Calculated properties

vacant oxygen site near the boundary between amorphous SiO₂ and the (010) face of β-phase Ga₂O₃, 5.3 Å into β-Ga₂O₃ from interface 1, site bonded to 3 Ga; HISS (remark: one site in one model; a metastable level in HSE06; the same calculation in HSE06 missed its lab check); charge transition level (CTL) +2/+1 with the β-Ga₂O₃ VBM set to zero 3.97 eV; charge transition level (CTL) +1/0 with the β-Ga₂O₃ VBM set to zero 3.22 eV
vacant oxygen site near the boundary between amorphous Al₂O₃ and the (2̄01) face of β-phase Ga₂O₃, 1.1 Å from interface 1 in a-Al₂O₃, coordinated by 3 Al; TASK (remark: one site in one model; a metastable level in HSE06; the same calculation in HSE06 missed its lab check); charge transition level (CTL) +1/0 with the β-Ga₂O₃ VBM set to zero 2.77 eV